DD-r²SCAN predicts that a C atom occupying an O lattice site neighboring a Ge atom occupying a Ga lattice site in monoclinic Ga2O3 (lowest-energy configuration for each charge state) (remark: the supercell may bias an open shell's anisotropy; not checked against measurements) has a rate of change of formation energy with (001) in-plane biaxial tensile strain at charge 0 of -123 meV/% and a strain coefficient of the formation energy for uniaxial stress along [100], tension positive, charge state q = 0 of -22 meV/%.
DD-r²SCAN predicts that a F atom occupying an O lattice site neighboring a Zn atom occupying an Al lattice site in sapphire (Al2O3) (lowest-energy configuration for each charge state) (remark: the supercell may bias an open shell's anisotropy; not checked against measurements) has a strain derivative of the defect formation energy, dE_f/dε, for biaxial tension in the (001) plane, q = +1, EF at the VBM of -127 meV/%, a dE_f/dε for uniaxial stress ∥ [100] (ε > 0 in tension, q = +1, EF = E_VBM, min. over orientations) of -71 meV/% and a maximum strain derivative of the defect formation energy over orientations, uniaxial tension along [100], charge state +1, Fermi level at the VBM of -14 meV/%.
DD-r²SCAN gives a N atom occupying an O lattice site neighboring an Y atom occupying a Hf lattice site in zircon-type HfSiO4 (lowest-energy configuration for each charge state) (remark: the supercell may bias an open shell's anisotropy; not checked against measurements) a rate of change of formation energy with (001) in-plane biaxial tensile strain at charge 0 of -242 meV/%, a strain derivative of the defect formation energy for uniaxial stress along [100] (tensile strain positive), charge state 0, minimum over defect orientations of -156 meV/% and a strain derivative of the defect formation energy for uniaxial stress along [100] (tensile strain positive), charge state 0, maximum over defect orientations of -74 meV/%.
HSEsol predicts that a Sn atom occupying a Si lattice site neighboring interstitial Cu in alpha-quartz SiO2 in P3_221 (lowest-energy configuration for each charge state) (remark: the supercell may bias an open shell's anisotropy; not checked against measurements) has a strain derivative of the defect formation energy, dE_f/dε, for biaxial tension in the (001) plane, q = +2, EF at the VBM of -66 meV/%, a dE_f/dε for uniaxial stress ∥ [100] (ε > 0 in tension, q = +2, EF = E_VBM, min. over orientations) of -91 meV/% and a maximum strain derivative of the defect formation energy over orientations, uniaxial tension along [100], charge state +2, Fermi level at the VBM of 17 meV/%.
hybrid DFT (HSE06) gives a Ti atom occupying a Si lattice site neighboring interstitial H in beta-Si3N4 (lowest-energy configuration for each charge state) (remark: the supercell may bias an open shell's anisotropy; not checked against measurements) a rate of change of formation energy with (001) in-plane biaxial tensile strain at charge 0 of -201 meV/%, a strain derivative of the defect formation energy for uniaxial stress along [100] (tensile strain positive), charge state 0, minimum over defect orientations of -129 meV/% and a strain derivative of the defect formation energy for uniaxial stress along [100] (tensile strain positive), charge state 0, maximum over defect orientations of 15 meV/%.
DFT (r2SCAN) predicts that a Ni atom occupying an Al lattice site in rhombohedral LaAlO3 in R-3c (lowest-energy configuration for each charge state) (remark: rough, as the host's stress is far from linear; the supercell may bias an open shell's anisotropy; not checked against measurements) has a strain derivative of the defect formation energy, dE_f/dε, for biaxial tension in the (001) plane, q = -1, EF at the VBM of -150 meV/% and a slope of defect formation energy vs. tensile strain, uniaxial stress along [100], charge -1, Fermi level at the valence band edge of -34 meV/%.
DD-r²SCAN predicts that a La atom occupying a Hf lattice site neighboring a Ta atom occupying a Hf lattice site in monoclinic HfO2 in P2_1/c (lowest-energy configuration for each charge state) (remark: the supercell may bias an open shell's anisotropy; not checked against measurements) has a strain derivative of the defect formation energy, dE_f/dε, for biaxial tension in the (001) plane, q = +1, EF at the VBM of -153 meV/% and a slope of defect formation energy vs. tensile strain, uniaxial stress along [100], charge +1, Fermi level at the valence band edge of 10 meV/%.
DD-r²SCAN gives a Sc atom occupying a Mg lattice site neighboring a Ti atom occupying a Mg lattice site in rock-salt MgO (lowest-energy configuration for each charge state) (remark: the supercell may bias an open shell's anisotropy; not checked against measurements) a lowest (most negative or least positive) strain derivative of the formation energy among defect orientations, (001) biaxial tension, q = 0 of -152 meV/%, a max. slope of formation energy vs. (001) biaxial tensile strain across orientational variants of the defect, charge 0 of -128 meV/%, a strain derivative of the defect formation energy for uniaxial stress along [110] (tensile strain positive), charge state 0, minimum over defect orientations of -99 meV/% and a strain derivative of the defect formation energy for uniaxial stress along [110] (tensile strain positive), charge state 0, maximum over defect orientations of -21 meV/%.